- Hf3ZrO8 (space group I-42m), neutral H interstitial, 24-atom cell: DFT (PBE) largest displacement of a host atom 0.507 Å
- cubic AlSb, neutral Al interstitial, 54 atoms per supercell: DFT (PBEsol) largest displacement of a host atom 0.075 Å
- SnGeSb2Te5 (space group Cm, monoclinic), neutral interstitial Li, 36 atoms per supercell: DFT (PBEsol) largest displacement of a host atom 0.155 Å
- Ge7C (space group P3m1, trigonal), neutral Ge vacancy (site 7 of 7), 32 atoms per supercell: DFT (PBEsol) largest displacement of a host atom 0.453 Å